Simulation summary

[PBEsol] Sb4Ga3P5As2 [R3m]: formation energy from the elements = 0.07 eV/atom
[PET-OMat-S (machine-learned potential)] CoNi3Ge2Si2 [Pm]: formation energy from the elements = -0.39 eV/atom
[SevenNet-l3i5 (machine-learned potential)] Pr3AlC [Pm-3m]: formation energy from the elements = -0.19 eV/atom
[PBE] Ag2BiSn [P-6m2]: formation energy from the elements = 0.13 eV/atom
[WC] HfSi5C3Ge3 [Pm] (remark: doubtful: it includes the strain energy of another functional's geometry): formation energy from the elements = 0.22 eV/atom
[r2SCAN] NiMo2 [I4/mmm]: formation energy from the elements = 0.26 eV/atom
[r2SCAN] yttrium monosilicide (YSi) [Fm-3m] (remark: doubtful: it includes the strain energy of another functional's geometry): formation energy from the elements = -0.52 eV/atom [experiment: YSi (Cmcm): formation enthalpy = -135 kJ/mol (298 K)]
[PBEsol] HfSnSi2O8 [I-4m2]: formation energy from the elements = -2.76 eV/atom
[PET-MAD-S 1.6 (machine-learned potential)] calcium disilicide (CaSi2) [Pnma]: formation energy from the elements = -0.32 eV/atom [experiment: CaSi2 (R-3m): formation enthalpy = -151.04 kJ/mol]
[r2SCAN+rVV10] Sr2RuSnO6 [C2/m] (remark: doubtful: it includes the strain energy of another functional's geometry): formation energy from the elements = -2.32 eV/atom
[PBE+D3(BJ)] PbSnAs2 [R3m]: formation energy from the elements = 0.09 eV/atom
[SevenNet-l3i5 (machine-learned potential)] Pb3ZrTi2O9 [Pmm2]: formation energy from the elements = -2.35 eV/atom
[r2SCAN] L12 Ni3Pt [Pm-3m] (remark: doubtful: it includes the strain energy of another functional's geometry): formation energy from the elements = -0.09 eV/atom
[rev-vdW-DF2] ordered PbTe0.5Se0.5 [Pmc21]: formation energy from the elements = -0.48 eV/atom
[SevenNet-0 (machine-learned potential)] La3ScIn4 [I4mm]: formation energy from the elements = -0.49 eV/atom
[rSCAN] PbCdTe2 [Pmn21] (remark: doubtful: it includes the strain energy of another functional's geometry): formation energy from the elements = -0.43 eV/atom
[PBE] Ta4GaTe4Se4 [F-43m]: formation energy from the elements = -0.58 eV/atom
[MACE-MPA-0 (machine-learned potential)] thorium monosilicide (ThSi) [P63/mmc], started as NiAs type: formation energy from the elements = -0.32 eV/atom [experiment: ThSi (Pnma): formation enthalpy = -126 kJ/mol (298 K)]
[revTPSS] zinc-blende GeC [F-43m] (remark: doubtful: it includes the strain energy of another functional's geometry): formation energy from the elements = 0.28 eV/atom
[r2SCAN] TiV2NbSi8 [Pmm2]: formation energy from the elements = -0.36 eV/atom
[PET-OMAD-S (machine-learned potential)] Hf2Si4C3Ge3 [P3m1]: formation energy from the elements = 0.06 eV/atom
[PET-OMat-S (machine-learned potential)] CsKAgAuCl6 [P42/mmc]: formation energy from the elements = -1.19 eV/atom
[PBEsol] SnGe11 [P3m1]: formation energy from the elements = 0.04 eV/atom
[PBEsol] Ga2Al4PAs5 [P3m1]: formation energy from the elements = -0.40 eV/atom
[r2SCAN] Ta2NbPO10 [Pm]: formation energy from the elements = -2.62 eV/atom
[vdW-DF-cx] SnHgSeTe [R3m] (remark: doubtful: it includes the strain energy of another functional's geometry): formation energy from the elements = -0.20 eV/atom
[PET-OMat-S (machine-learned potential)] LiCuPbN2 [P-4m2]: formation energy from the elements = 0.54 eV/atom
[optB88-vdW] CrFeSb2 [P-3m1] (remark: doubtful: it includes the strain energy of another functional's geometry): formation energy from the elements = 0.12 eV/atom
[LDA] Na4VO4 [I-4]: formation energy from the elements = -2.10 eV/atom
[PET-OMAD-S (machine-learned potential)] YScInN3 [Imm2]: formation energy from the elements = -1.22 eV/atom
[SevenNet-l3i5 (machine-learned potential)] WSnS4 [P-6m2] (remark: doubtful: it includes the strain energy of another functional's geometry): formation energy from the elements = -0.37 eV/atom
[PBEsol] TaZrTi2N4 [C2/m]: formation energy from the elements = -1.70 eV/atom